Calculated properties

With optB86b-vdW on r2SCAN geometries, we obtain for dissolved La in NbN (P-6m2) (rich limits set by the pure elements or spontaneous vacancies, ignoring other compounds) (remark: the same calculation in r2SCAN missed its lab check) an equilibrium E$_{a}$ for Nb-vacancy-assisted diffusion from the ground-state site, Nb-rich of 5.65 eV and a Q (V_Nb mechanism, equilibrium, N-rich, from the most stable site) of 2.98 eV.